crystal & symmetry & system & functional & remark & result & experiment \\
\hline
Ca$_2$IrRh$_3$ & R$\bar{3}$m & - & r²SCAN & - & volume 17.7 Å³/atom & - \\
NbWIr$_3$Co$_3$ & Amm2 & zinc substitutional on cobalt (site 2 of 2), 1 in every 12 substituted & r²SCAN & - & density of states within about 0.4 eV of the Fermi level 0.512 states/eV per atom; spin polarisation near the Fermi level -9.57 %; net spin moment of the cell 10.26 μB; largest spin moment on one atom 1.371 μB & - \\
B2 ScRu & - & manganese substitutional on scandium, 1 in every 16 substituted & r²SCAN & - & substitution energy 0.99 eV & - \\
La$_2$Ni$_3$PtGe$_4$ & P$\bar{4}$m2 & - & HSE06 & - & volume 17.5 Å³/atom & - \\
PdAu4Al & Amm2 & (010) surface, 4.0 Å film & HSE06 & doubtful: it includes the strain energy of another functional's geometry & surface energy 1.09 J/m2 & - \\
cadmium silicon phosphide (CdSiP$_2$) & I$\bar{4}$2d & neutral phosphorus-on-silicon antisite defect, calculated in a cell of 40 atoms & r2SCAN+rVV10 & - & calculated widest gap near the Fermi level 1.440 eV; calculated gap between filled and empty levels 0.000 eV & undoped CdSiP2 (chalcopyrite, I-42d): band gap = 2.2 eV (298 K) \\
Au2GaSn2 & Cmc21 & (110) surface, 8.1 Å film & r2SCAN+rVV10 & - & work function 4.32 eV & - \\
Ti$_2$VSn$_2$S$_{10}$ & C2/m & 2D slab, 2 layers thick & LDA & - & net magnetic moment 0.07 μB/atom & - \\
RuPdGaAl & F$\bar{4}$3m & tin substitutional on gallium, 1 in every 8 substituted & r²SCAN & - & substitution energy 1.35 eV & - \\
Rb2AgCoCl6 & Fm-3m & S substituting for Cl, 1 in 24 & PBEsol & - & net spin moment of the cell 3 μB; largest spin moment on one atom 1.848 μB & - \\
La$_3$RhAu & - & (110) surface slab, slab thickness of about 12 Å, indexed in the ordered cell, La atoms nearest the surface replaced with Lu & PBEsol & - & density of states within about 0.2 eV of the Fermi level 1.039 states/eV per atom & - \\
Ti$_3$FeAl$_3$Si$_2$ & P31m & gallium substitutional on silicon, 1 in every 6 substituted & LDA & doubtful: it includes the strain energy of another functional's geometry & substitution energy 0.28 eV & - \\
La6PAs5 & C2/m & - & SevenNet-l3i5 (machine-learned potential) & without LO-TO splitting & highest zone-center phonon frequency 196 cm-1 & - \\
Ra2ScSbO6 & Fm-3m & - & PBEsol & - & bulk modulus 148 GPa & - \\
Mg$_2$Ga & P$\bar{6}$2m & aluminum substitutional on magnesium (next to 6 Ga and 6 Mg), 1 in every 24 substituted & PBEsol & - & density of states within about 0.4 eV of the Fermi level 0.425 states/eV per atom & - \\
cesium hexachlororuthenate(IV) & #225 & (110) face, 3.6 Å thick film & HISS & - & electron affinity 4.70 eV & - \\
Ba$_3$Zr$_2$PbO$_9$ & P$\bar{3}$m1 & tantalum substitutional on zirconium, 1 in every 6 substituted & DD-RSH-CAM & doubtful: the run may have ended in a false, metastable or unconverged electronic or spin state & calculated widest gap near the Fermi level 4.123 eV & - \\
CoIn$_5$ & I4/mcm & (100) surface plane, 3.5 Å thick layer & WC & doubtful: it includes the strain energy of another functional's geometry & surface energy 0.81 J/m2 & - \\
Mg$_2$YAg & F$\bar{4}$3m & neutral yttrium-on-magnesium antisite defect (next to 4 Mg and 4 Y), 32-atom cell, chemical potentials of the pure elements & MS-PBEl & doubtful: it includes the strain energy of another functional's geometry & formation energy 0.99 eV & - \\
TaWS$_3$Se & Pm & 2D slab, 2 layers thick & HSE12+SOC & - & calculated band gap 0.00 eV & - \\
Y$_4$InSe$_2$S & I4/mmm & - & WC & - & density of states within about 0.4 eV of the Fermi level 0.309 states/eV per atom & - \\
Rh$_5$AgIn$_4$ & P4/mmm & (101) surface plane, 9.4 Å thick layer & HSE06 & doubtful: it includes the strain energy of another functional's geometry & surface energy 1.89 J/m2 & - \\
RhPd$_5$ & Cmmm & (010) surface plane, 11.6 Å thick layer & PET-OMat-S (machine-learned potential) & - & surface energy 1.47 J/m2 & - \\
NbCuTe$_2$ & P2$_1$/m & (001) surface plane, 6.9 Å thick layer & r2SCAN+SOC & - & work function 4.28 eV & - \\